Formula & Space group & System & Theory & Remark & Result \\
\hline
trigonal BiSnCd$_{2}$Au & P3m1 & - & AM05 & - & density of states within about 0.2 eV of the Fermi level 0.460 states/eV per atom \\
orthorhombic Ru$_{3}$TaTi$_{2}$ & Cmmm & - & vdW-DF3-opt2 & - & density of states within about 0.2 eV of the Fermi level 0.687 states/eV per atom \\
hexagonal Zn$_{3}$Ta & P$\bar{6}$m2 & - & TM & - & density of states within about 0.2 eV of the Fermi level 0.517 states/eV per atom; mean Fermi velocity 5.147 10⁵ m/s \\
orthorhombic AgFe$_{2}$La$_{2}$ & Cmmm & - & DFT (PBEsol) & - & density of states within about 0.2 eV of the Fermi level 0.885 states/eV per atom; spin polarisation near the Fermi level -21.25 %; largest spin moment on one atom 0.917 μB \\
monoclinic Cu$_{4}$AgCo$_{3}$ & Cm & +1.12% shear strain between [100] and [010] & r2SCAN meta-GGA & - & density of states within about 0.2 eV of the Fermi level 0.506 states/eV per atom; spin polarisation near the Fermi level -44.41 %; largest spin moment on one atom 1.954 μB; energy relative to the unstrained cell 0.123 meV/atom; shear stress 0.294 GPa \\
monoclinic SnPd$_{2}$Ag$_{3}$ & C2 & at 10 GPa & DFT-LDA & - & density of states within about 0.2 eV of the Fermi level 0.336 states/eV per atom \\
tetragonal Pt$_{4}$TaCa$_{2}$Si$_{3}$ & P$\bar{4}$m2 & - & r2SCAN meta-GGA & - & density of states within about 0.2 eV of the Fermi level 0.654 states/eV per atom \\
monoclinic Sn$_{4}$Cu$_{2}$La$_{3}$ & C2/m & - & r2SCAN+SOC & - & density of states within about 0.2 eV of the Fermi level 0.428 states/eV per atom \\
hexagonal Ni$_{2}$Te & P6$_{3}$/mmc & - & MS2 & - & density of states within about 0.2 eV of the Fermi level 0.721 states/eV per atom \\
tetragonal Pt$_{7}$Ti & I4/mmm & +1% biaxial strain in the (001) plane, other dimensions held & BEEF-vdW & - & density of states within about 0.2 eV of the Fermi level 0.979 states/eV per atom; energy relative to the unstrained cell 4.370 meV/atom; mean in-plane stress, positive in tension 4.415 GPa \\
Th2FeSnN2As2 & P-4m2 & - & BEEF-vdW & - & density of states within about 0.2 eV of the Fermi level 0.303 states/eV per atom; spin polarisation near the Fermi level -55.20 %; largest spin moment on one atom 2.550 μB \\
hexagonal PdHfP & P$\bar{6}$2m & - & DFT-LDA & - & density of states within about 0.2 eV of the Fermi level 0.542 states/eV per atom \\
orthorhombic Co$_{2}$C & Pnnm & - & r2SCAN meta-GGA & doubtful: the average over energy may be far from the value at the Fermi level itself, and can even change the other way & density of states within about 0.2 eV of the Fermi level 0.892 states/eV per atom \\
Mg3La4Ge & P4/mmm & +1.5% biaxial strain in the (110) plane & HSE12s & - & density of states within about 0.2 eV of the Fermi level 0.778 states/eV per atom \\
orthorhombic Al$_{3}$Ag & Pmmn & - & SCAN & - & density of states within about 0.2 eV of the Fermi level 0.287 states/eV per atom \\
trigonal Ti$_{2}$RuO$_{6}$ & P312 & - & DFT (PBEsol) & - & density of states within about 0.2 eV of the Fermi level 0.408 states/eV per atom; spin polarisation near the Fermi level -47.90 %; largest spin moment on one atom 1.168 μB \\
monoclinic V$_{2}$Ti$_{2}$Si$_{2}$C & Cm & at 6 GPa & DFT-LDA & - & density of states within about 0.2 eV of the Fermi level 0.671 states/eV per atom \\
rhombohedral Cr$_{2}$V$_{3}$C$_{2}$N$_{3}$ & R3m & - & DFT (PBEsol) & - & density of states within about 0.2 eV of the Fermi level 0.803 states/eV per atom; spin polarisation near the Fermi level 22.40 %; largest spin moment on one atom 2.075 μB \\
Zr3NiO & Cmcm & - & DFT-LDA & - & density of states within about 0.2 eV of the Fermi level 0.694 states/eV per atom \\
tetragonal InCoMn & I4mm & - & HISS & - & density of states within about 0.2 eV of the Fermi level 0.332 states/eV per atom; spin polarisation near the Fermi level -41.08 %; largest spin moment on one atom 4.004 μB \\
Mn3Fe2Co & Cm & - & BEEF-vdW & - & density of states within about 0.2 eV of the Fermi level 1.258 states/eV per atom; spin polarisation near the Fermi level 35.77 %; largest spin moment on one atom 2.180 μB \\
3R-Ta2CS2 & R-3m & +1% biaxial strain in the (0001) plane & rVV10 & - & density of states within about 0.2 eV of the Fermi level 0.291 states/eV per atom; energy relative to the unstrained cell 3.154 meV/atom; mean in-plane stress, positive in tension 3.023 GPa \\
trigonal In$_{3}$Pt$_{2}$ & P$\bar{3}$m1 & -4.5% uniaxial strain along [0001] & HSE06 hybrid DFT & - & density of states within about 0.2 eV of the Fermi level 0.184 states/eV per atom \\
hexagonal InPt$_{2}$ & P6$_{3}$/mmc & +2% biaxial strain in the (0001) plane & r2SCAN meta-GGA & - & density of states within about 0.2 eV of the Fermi level 0.341 states/eV per atom; energy relative to the unstrained cell 16.53 meV/atom; mean in-plane stress, positive in tension 7.446 GPa \\
trigonal NiPt$_{2}$Mo$_{3}$Si$_{3}$ & P3m1 & - & HSE06 hybrid DFT & - & density of states within about 0.2 eV of the Fermi level 0.345 states/eV per atom; shear modulus (Hill average) 36.22 GPa; Young's modulus (Hill average) 102.4 GPa; elastic constant C11 240.0 GPa; elastic constant C12 199.9 GPa; elastic constant C13 152.0 GPa \\
Tl2CuCl2Br2 & I4/mmm & +2% biaxial strain in the (110) plane & OFR2 & - & density of states within about 0.2 eV of the Fermi level 0.499 states/eV per atom \\
TiNi2Si6 & Immm & -2% biaxial strain in the (010) plane & r2SCAN meta-GGA & - & density of states within about 0.2 eV of the Fermi level 0.365 states/eV per atom; energy relative to the unstrained cell 7.761 meV/atom; mean in-plane stress, positive in tension -4.733 GPa \\
IrAl8 & I4/mmm & at 5 GPa & DFT (PBEsol) & - & density of states within about 0.2 eV of the Fermi level 0.427 states/eV per atom \\
tetragonal BiLa & P4/mmm & at 6 GPa & SCAN & - & density of states within about 0.2 eV of the Fermi level 0.377 states/eV per atom \\
cubic SnCaS$_{3}$ & Pm$\bar{3}$m & at 12 GPa & DFT (PBEsol) & - & density of states within about 0.2 eV of the Fermi level 0.328 states/eV per atom; shear modulus (Hill average) 38.76 GPa; Young's modulus (Hill average) 104.5 GPa; elastic constant C11 234.0 GPa; elastic constant C12 55.66 GPa; elastic constant C44 20.45 GPa \\
cubic GaFeMn$_{6}$N$_{2}$ & Fm$\bar{3}$m & - & r2SCAN meta-GGA & - & density of states within about 0.2 eV of the Fermi level 0.562 states/eV per atom; spin polarisation near the Fermi level -42.53 %; largest spin moment on one atom 3.350 μB \\
tetragonal Ni$_{2}$PtTiGe$_{2}$ & P4mm & - & HSE06 hybrid DFT & - & density of states within about 0.2 eV of the Fermi level 0.756 states/eV per atom \\